First-principles data

- AlIn5P2As4 (No. 156), neutral V_As (site 4 of 4), supercell of 48 atoms: r2SCAN+rVV10 (remark: doubtful: the moment doesn't fit the electron count, so bands are partly filled on this k-mesh) cell spin magnetic moment 0.556 Bohr magnetons, largest atomic spin magnetic moment 0.053 Bohr magnetons
- AlGa3B4N8 (No. 156), Si_B (site 2 of 4), doped with 25% silicon: revTPSS (remark: doubtful) cell spin magnetic moment 0.200 Bohr magnetons, largest atomic spin magnetic moment 0.023 Bohr magnetons
- CaMn2SnO6 (R3), Cd substituting for Mn (site 2 of 2), 1 in 8: LDA cell spin magnetic moment 27 Bohr magnetons, largest atomic spin magnetic moment 4.633 Bohr magnetons
- Cd2SnO4 (C2/m), neutral Cd-on-Sn antisite, 28-atom cell: BLYP (remark: doubtful: a missing or small moment may come from starting with too little spin, or none) cell spin magnetic moment 0.000 Bohr magnetons, largest atomic spin magnetic moment 0.000 Bohr magnetons
- Fr3TeSe (No. 143), Cl_Se, 1 of 6 replaced: TM (remark: doubtful) cell spin magnetic moment 0.281 Bohr magnetons, largest atomic spin magnetic moment 0.043 Bohr magnetons
- VTaO5 (No. 62), Br_O (site 1 of 4), 1 of 20 replaced: MS0 cell spin magnetic moment 1 Bohr magnetons, largest atomic spin magnetic moment 0.830 Bohr magnetons
- InSiTe3 (No. 162), W_In, 1 of 6 replaced: vdW-DF2 cell spin magnetic moment 3 Bohr magnetons, largest atomic spin magnetic moment 2.117 Bohr magnetons
- ilmenite nickel titanium oxide (No. 148), Ir_Ni, 1 of 8 replaced: PBEsol cell spin magnetic moment 13 Bohr magnetons, largest atomic spin magnetic moment 1.424 Bohr magnetons
- Ca5MnP4 (Cm), neutral Ca vacancy (site 5 of 5), 30-atom cell: r2SCAN (remark: not the ground state) cell spin magnetic moment 13 Bohr magnetons, largest atomic spin magnetic moment 4.174 Bohr magnetons
- delafossite CuGaO2 (R-3m), Hg substituting for Ga, 25% Hg: LDA (remark: doubtful) cell spin magnetic moment 0.274 Bohr magnetons, largest atomic spin magnetic moment 0.034 Bohr magnetons
- ScBaNaSi2O7 (No. 11), N_O (site 1 of 5), 1 of 14 replaced: r2SCAN cell spin magnetic moment 1 Bohr magnetons, largest atomic spin magnetic moment 0.588 Bohr magnetons
- Hf4S3Se5 (No. 156), P_Se (site 4 of 5), 1 of 20 replaced: rVV10 (remark: doubtful) cell spin magnetic moment 0.286 Bohr magnetons, largest atomic spin magnetic moment 0.049 Bohr magnetons
- PtRb2Te2 (No. 12), Bi_Pt, 1 of 7 replaced: PBEsol cell spin magnetic moment 1 Bohr magnetons, largest atomic spin magnetic moment 0.250 Bohr magnetons
- La2NiZnO6 (C2/m), neutral La vacancy, 40-atom cell: PBEsol (remark: doubtful) cell spin magnetic moment 3 Bohr magnetons
- FeAc2LiO6 (No. 225), neutral Fe_Li, supercell of 40 atoms: PBEsol (remark: not the ground state) cell spin magnetic moment 15 Bohr magnetons, largest atomic spin magnetic moment 3.259 Bohr magnetons
- AlSc3Y2N6 (No. 5), neutral V_Al, supercell of 48 atoms: PBEsol (remark: doubtful: the moment doesn't fit the electron count, so bands are partly filled on this k-mesh) cell spin magnetic moment 0.826 Bohr magnetons, largest atomic spin magnetic moment 0.165 Bohr magnetons
- magnesium aluminium oxide spinel, Y_Mg, 1 of 8 replaced: HSE06 (remark: doubtful) cell spin magnetic moment 0.000 Bohr magnetons, largest atomic spin magnetic moment 0.000 Bohr magnetons
- Zn6Cd2S5Te3 (No. 156), Cu_Zn (site 5 of 6), 1 of 18 replaced: r2SCAN (remark: doubtful) cell spin magnetic moment 0.216 Bohr magnetons, largest atomic spin magnetic moment 0.043 Bohr magnetons
- CdCr2S4 (I41/amd), Sb substituting for Cd, 1 in 4: r2SCAN+rVV10 cell spin magnetic moment 25 Bohr magnetons, largest atomic spin magnetic moment 3.186 Bohr magnetons
- Co5Ti3 (No. 55), neutral V_Ti (10-fold site), supercell of 32 atoms: PBEsol (remark: doubtful: two programs disagree under PBEsol) cell spin magnetic moment 5.037 Bohr magnetons
- Ti2SnPtS8 (P3m1), neutral Sn-on-S antisite (site 5 of 8), 36-atom cell: SOGGA11-X (remark: doubtful) cell spin magnetic moment 0.500 Bohr magnetons, largest atomic spin magnetic moment 0.152 Bohr magnetons
- AlLa3BeS7 (No. 173), Sn_Al, 1 of 4 replaced: AM05 cell spin magnetic moment 1.002 Bohr magnetons, largest atomic spin magnetic moment 0.252 Bohr magnetons
- RaSrS2 (R-3m), P substituting for S, 1 in 14: PBEsol cell spin magnetic moment 0.999 Bohr magnetons, largest atomic spin magnetic moment 0.294 Bohr magnetons
- TaPO5 (No. 129), neutral V_Ta, supercell of 28 atoms: DD-RSH-CAM cell spin magnetic moment 5 Bohr magnetons
- strontium oxyorthosilicate (Sr3SiO5) (No. 130), Ag_Sr (6-fold site), 1 of 12 replaced: r2SCAN cell spin magnetic moment 1 Bohr magnetons, largest atomic spin magnetic moment 0.358 Bohr magnetons
- RuMn7N8 (No. 69), near configuration: HSE06 (remark: not the ground state) cell spin magnetic moment 54 Bohr magnetons, largest atomic spin magnetic moment 3.757 Bohr magnetons
- Ba3PtO4 (I4/mmm), neutral Ba vacancy (4-fold site), 32-atom cell: PBEsol cell spin magnetic moment 2.001 Bohr magnetons, largest atomic spin magnetic moment 0.291 Bohr magnetons
- Cr4LaSe8 (No. 166), neutral La_i, supercell of 26 atoms: HSE06 cell spin magnetic moment 23.67 Bohr magnetons, largest atomic spin magnetic moment 3.081 Bohr magnetons
- PbScIO6 (No. 149), neutral Cu_i, supercell of 27 atoms: PBEsol cell spin magnetic moment 1 Bohr magnetons, largest atomic spin magnetic moment 0.343 Bohr magnetons
- CuSrLiF6 (No. 149), Br_F, 1 of 18 replaced: v2-sregTM cell spin magnetic moment 6.005 Bohr magnetons, largest atomic spin magnetic moment 1.152 Bohr magnetons
- Fe3LaB4O12 (No. 155), neutral V_B (site 2 of 2), supercell of 40 atoms: r2SCAN (remark: not the ground state) cell spin magnetic moment 27 Bohr magnetons, largest atomic spin magnetic moment 4.091 Bohr magnetons
- KMnCl3 (I4/mcm), O substituting for Cl (2-fold site), 1 in 24: PBEsol cell spin magnetic moment 1 Bohr magnetons, largest atomic spin magnetic moment 4.298 Bohr magnetons